Task: estimate the r2SCAN with HSE06 band edges result for ZrB12 on Si(110) (remark: this method failed its lab check).
Answer: n-type Schottky barrier 0.43 eV and p-type Schottky barrier 0.69 eV

Q: What does r2SCAN with HSE06 band edges give for Au in contact with BP(110) (remark: this method failed a lab check: a barrier's change between two contacts on one III–V crystal; this method failed a lab check: a barrier's change between two nitrides or other such compounds on Si or Ge)?
A: The n-type Schottky barrier is 1.14 eV and the p-type Schottky barrier is 0.80 eV.
Measurements on Au on BP find a Schottky barrier for holes of 0.87 eV (300 K).

Q: What does r2SCAN+rVV10 with HSE06 band edges give for the Ru(101̄1)/1L-GaTe contact (remark: this method failed a lab check: a barrier's change between two contacts, against spectra)?
A: The n-type Schottky barrier is 0.756 eV and the p-type Schottky barrier is 1.366 eV.

Q: What does r2SCAN with HSE06 band edges give for HfGe₂ in contact with GaSb(100) (remark: this method failed a lab check: a barrier's change between two contacts on one III–V crystal; this method failed a lab check: a barrier's change between two nitrides or other such compounds on Si or Ge)?
A: The n-type Schottky barrier is 0.41 eV and the p-type Schottky barrier is 0.13 eV.

Q: What does r2SCAN with HSE06 band edges give for Gd3Si5 on Si(111) (remark: this method failed its lab check; 4f levels left out)?
A: The n-type Schottky barrier is 0.24 eV and the p-type Schottky barrier is 0.88 eV.

Q: What does r2SCAN+rVV10 with HSE06 band edges give for the fcc Pt(100)/tetragonal SrMoO₄(001) interface (remark: this method failed a lab check: a barrier's change between two metals on one substrate)?
A: The n-type Schottky barrier is 1.39 eV and the p-type Schottky barrier is 3.80 eV.

Task: estimate the r2SCAN+rVV10 with HSE06 band edges result for the Cu(100)/1L-phosphorene contact (remark: this method failed a lab check: a barrier's change between two contacts, against spectra).
Answer: n-type Schottky barrier 0.399 eV and p-type Schottky barrier 1.118 eV

Task: estimate the r2SCAN with HSE06 band edges result for Ti₅Si₃ in contact with Si(110), with segregated C (remark: this method failed its lab check).
Answer: n-type Schottky barrier 0.45 eV and p-type Schottky barrier 0.67 eV